DFT results

Within TASK, a vacant O site near the interface of amorphous Al2O3 on bixbyite-phase In2O3(001) (a-Al2O3 side, 4.0 Å from interface 1, site with 3 Al nearest neighbors) (remark: one site in one model; includes a wider rearrangement of the stack; not converged with the cell's size; a lower structure may be missing; the same calculation in HSE06 missed its lab check) is found to have a spacing of the (q/q−1) and (q+1/q) charge transition levels, U_eff = ε(q/q−1) − ε(q+1/q), at q = +1 of -0.89 eV. Within HISS, interstitial H near the GeO2/Ge(111) interface (bonded to 2 Ge (charge +1) or 1 Ge (charge -1), 6.2 Å into Ge from interface 1) (remark: one site in one model; the same calculation in HSE06 missed its lab check) is found to have a spacing of the (q/q−1) and (q+1/q) charge transition levels, U_eff = ε(q/q−1) − ε(q+1/q), at q = 0 of -0.34 eV.